DFT results

Crystal, Symmetry, System, Method, Remark, Result, expt.
ordered ZrS1.5Se0.5, -, freestanding sheet, PBE, -, VBM depth below vacuum 6.10 eV, -
ordered Cd0.5Hg0.5S, No. 160, -, PET-OMat-S (machine-learned potential), without LO-TO splitting, highest optical phonon frequency at Γ 275 cm-1, -
InCuSnBi, No. 156, -, PBEsol, -, average volume per atom 24.4 Å³ per atom, -
cubic perovskite strontium titanate, -, -1.2% uniaxial strain parallel to [111], LDA, -, unit-cell edge length a 3.854 Å; crystallographic density Dx 5.322 g/cm^3; mean distance to the closest neighbouring atom 2.084 Å; shortest center-to-vertex distance in the O coordination polyhedron 1.927 Å; longest O–X distance (X = first-shell neighbor) 1.927 Å; average Poisson strain 0.310 %, "unstrained SrTiO3 (Pm-3m): density = 5.12 g/cm³ (293 K); unstrained SrTiO3 (cubic, Pm-3m): a = 3.9 Å"
Ti2NbCP2, No. 156, -, SevenNet-l3i5 (machine-learned potential), without LO-TO splitting, highest optical phonon frequency at Γ 570 cm-1, -
TiMo3CN3, No. 156, -, PBE, -, average volume per atom 10.2 Å³ per atom, -
ordered Sn0.5Ge0.5Se0.5Te0.5, No. 31, +2% uniaxial strain parallel to [001], GW (G₀W₀@PBE), -, calculated Eg (direct) 0.867 eV, -
TiSi2C3, P3m1, "-2.25% biaxial strain in the (0001) plane, other dimensions held", mBJ, -, conduction-band effective mass 0.53 m₀, -
SmV6In2Ga4, No. 71, -, PBE, -, average volume per atom 17.4 Å³ per atom, -
LuNbN2Br2, -, freestanding sheet, HSE06, -, calculated band gap Eg 1.66 eV, -
BiAlO3, No. 160, under biaxial strain of +1.2% in the (0001) plane, PBEsol, -, total energy per atom referenced to zero strain 3.496 meV per atom; average in-plane stress (σxx + σyy)/2 (tensile > 0) 4.355 GPa, -
cubic tungsten trioxide, -, -2% uniaxial strain parallel to [001], PBEsol, -, lowest optical-branch frequency at the BZ center (negative for an imaginary mode) -288.9 cm-1, -